Calculated properties

Ta4Nb (#87), (001) slab, 9.8 Å film by HISS → work function φ 3.69 eV
TiPd8 (#139), (001) slab, 7.7 Å film by MS-PBEl → work function φ 4.64 eV
Sc2Au3Ag (#99), (110) slab, 5.0 Å film by HSEsol → work function φ 3.93 eV
Au13Cu2 (#2), (110) slab, 7.9 Å film by r²SCAN+SOC → work function φ 5.00 eV
NiSn6Bi (#12), (110) slab, 3.4 Å film by LDA (remark: doubtful) → work function φ 4.80 eV
HfAu5 (C2/m), (010) surface, 7.9 Å film by GGA-PBEsol → work function φ 4.72 eV
Y5InTe4, (001) film, about 9 Å thick (on the ordered crystal's own axes), with Al for the outermost In by GGA-PBEsol → work function φ 3.27 eV
PdAu3Al (#12), (110) slab, 11.4 Å film by HISS → work function φ 4.76 eV
Hf4C2SiGe (#187), (11-20) slab, 4.9 Å film by HSE03 → work function φ 3.28 eV
BaPtZn3 (#107), (100) slab, 8.8 Å film by HSEsol+SOC (remark: doubtful: the cells may differ in a second way, such as a distortion that only some of them made, so their differences needn't come from the stated change) → work function φ 2.53 eV
chromium selenide bromide (#59), sheet, 2 layers by LDA → work function φ 5.58 eV
V3C, (100) film, about 8 Å thick, with Nb for the outermost V by r²SCAN → work function φ 4.54 eV
WPt2 (Cmcm), (001) surface, 9.0 Å film by HSE03 → work function φ 5.44 eV
ZrTiMo2C4 (#12), (010) slab, 7.7 Å film by HSE → work function φ 3.59 eV
TaNbMoMn (P4mm), (110) surface, 6.6 Å film by HISS (remark: doubtful: the cells may be in different spin or electronic states, so their differences needn't come from the stated change) → work function φ 4.77 eV
LaIrSn3 (#107), (100) slab, 11.9 Å film by HSE12s (remark: doubtful) → work function φ 4.04 eV
Sc2PTe2 (R-3m), sheet, 2 layers by r²SCAN+SOC → work function φ 5.64 eV
RuIr3 (#166), (11-20) slab, 5.4 Å film by TM → work function φ 4.92 eV
CaRhCoP2 (#119), (100) slab, 5.8 Å film by GGA-PBEsol → work function φ 4.21 eV
Sr2CaAg6, (10-10) film, about 7 Å thick ({11-20} on the underlying hexagonal axes), with Cd for the outermost Ag by GAM → work function φ 3.72 eV
Ag2CuSnSe4 (#121), (100) slab, 11.4 Å film by r²SCAN → work function φ 5.10 eV
CaMgYZn (#99), (110) slab, 5.0 Å film by HSE → work function φ 3.02 eV
Pt4ZnAl3 (#139), (100) slab, 4.0 Å film by r²SCAN+SOC → work function φ 4.83 eV
CaPdPtGe2 (#129), (100) slab, 6.5 Å film by HSE → work function φ 4.10 eV